an isolated slab with 8 metal-atom layers built from bulk P21/c ZrO2 in the (011) orientation (with 3 H2O taken up on each face per 38 Å² cell) was studied in r²SCAN on r²SCAN+rVV10 geometries (remark: the same calculation in r2SCAN+rVV10 missed its lab check), where its surface energy (mean of both faces, relative to the crystal and free H2O at 0 K) equals -0.23 J/m² and its E_ads per H2O on the clean slab (negative if exothermic) equals -1.439 eV.
a slab model of the antipolar orthorhombic Pbca HfO2 (100) surface (free-standing, 3 cation layers) (indexed on a 10.0 × 5.2 × 5.0 Å cell, bare) was studied in PBEsol on r²SCAN+rVV10 geometries (remark: not checked against measurements; it may have no barrier to the lower form; only metastable), where its surface energy (mean of both faces) equals 2.26 J/m², its total energy relative to the bulk m-phase (P21/c) equals 1279.3 meV per cation and its absolute difference in E_vac between the top and bottom surfaces equals 0.23 eV.
a free-standing (001) film of 6 cation layers cut from non-polar orthorhombic (Pbcn) Hf0.5Zr0.5O2 (indexed on a 5.0 × 5.7 × 5.2 Å cell, Hf and Zr in alternate planes, with 1 H2O taken up on each face per 28 Å² cell) was studied in HSE06 on r²SCAN+rVV10 geometries (remark: the same calculation in r2SCAN+rVV10 missed its lab check), where its surface energy (mean of both faces, relative to the crystal and free H2O at 0 K) equals 0.66 J/m² and its E_ads per H2O on the clean slab (negative if exothermic) equals -1.623 eV.